## shorted ferroelectric capacitor with P4mm PbTiO3(001) meeting the terminal Ir plane of IrAl(001) at both interfaces, 16 cation planes thick, ending in TiO2 below and PbO above, CsCl-type IrAl strained to fit the film, abrupt single-domain model, polarized away from the top interface
r2SCAN+rVV10 results
remark: not checked against measurements; the electrode is strained by up to 8.3%
out-of-plane strain at the film center relative to bulk with the same in-plane lattice parameters: -1.5 %

## a shorted capacitor of tetragonal (P4mm) KNbO3 (001) between SrO-ended SrVO3(001) electrodes, 17 cation planes thick, ending in NbO2, cubic perovskite SrVO3 strained to fit the film, abrupt single-domain model
r2SCAN+rVV10 results
remark: not checked against measurements
out-of-plane strain at the film center relative to bulk with the same in-plane lattice parameters: -0.7 %
average out-of-plane polar off-centering of cations relative to anions in the bulk: 0.14 Å

## short-circuited Pt(001)/PbTiO3(001)/Pt(001) capacitor with a tetragonal P4mm film, 13 cation planes thick, ending in TiO2, fcc Pt strained to fit the film, abrupt single-domain model
r2SCAN+rVV10 results
remark: not checked against measurements
out-of-plane strain at the film center relative to bulk with the same in-plane lattice parameters: -1.0 %
average out-of-plane polar off-centering of cations relative to anions in the bulk: 0.41 Å

## short-circuited Pt(001)/BaTiO3(001)/Pt(001) capacitor with a tetragonal P4mm film, 17-cation-layer film, TiO2 termination, biaxial epitaxial strain of -2%, fcc-Pt strained to the film lattice, abrupt monodomain model
r2SCAN+rVV10 results
remark: not checked against measurements
out-of-plane strain at the film center relative to bulk with the same in-plane lattice parameters: -0.7 %
average out-of-plane polar off-centering of cations relative to anions in the bulk: 0.20 Å

## short-circuited metal-ferroelectric-metal capacitor of P4mm PbTiO3(001) with SrO-terminated SrVO3(001) as the metal, ferroelectric thickness 17 cation layers, TiO2 terminal planes, cubic perovskite SrVO3 contacts strained to match the film, ideally abrupt interfaces, one domain
r2SCAN+rVV10 results
remark: not checked against measurements
out-of-plane strain at the film center relative to bulk with the same in-plane lattice parameters: -2.7 %
average out-of-plane polar off-centering of cations relative to anions in the bulk: 0.41 Å

## short-circuited Cr(001)/BaTiO3(001)/Cr(001) capacitor with a tetragonal P4mm film, 16 cation planes thick, ending in TiO2 below and BaO above, bcc Cr strained to fit the film, single domain, polarized away from the top interface, reached by spontaneous reversal from the opposite polarity
r2SCAN+rVV10 results
remark: not checked against measurements
out-of-plane strain at the film center relative to bulk with the same in-plane lattice parameters: 0.1 %
average out-of-plane polar off-centering of cations relative to anions in the bulk: 0.14 Å

## short-circuited Ag(001)/BaTiO3(001)/Ag(001) capacitor with a tetragonal P4mm film, 17 cation planes thick, ending in TiO2, fcc Ag strained to fit the film, abrupt single-domain model
r2SCAN+rVV10 results
remark: not checked against measurements
out-of-plane strain at the film center relative to bulk with the same in-plane lattice parameters: -0.8 %
average out-of-plane polar off-centering of cations relative to anions in the bulk: 0.14 Å

## short-circuited metal-ferroelectric-metal capacitor of P4mm PbTiO3(001) with RuO2-terminated SrRuO3(001) as the metal, monodomain ferroelectric of 17 cation planes with PbO terminations, biaxially strained by -2%, cubic-perovskite-type SrRuO3 epitaxially strained to it, atomically sharp interfaces
r2SCAN+rVV10 results
remark: not checked against measurements
out-of-plane strain at the film center relative to bulk with the same in-plane lattice parameters: -2.6 %
average out-of-plane polar off-centering of cations relative to anions in the bulk: 0.54 Å